L12 TiZn3 (space group Pm-3m) by RPBE → average DOS within approximately ±0.2 eV of the Fermi level 0.840 states/eV per atom, mean Fermi speed 3.420 10⁵ m/s, polycrystalline shear modulus in the Voigt-Reuss-Hill approximation 40.80 GPa, Young's modulus (Voigt–Reuss–Hill average) 106.5 GPa, elastic stiffness coefficient c11 115.1 GPa, elastic stiffness coefficient c12 79.38 GPa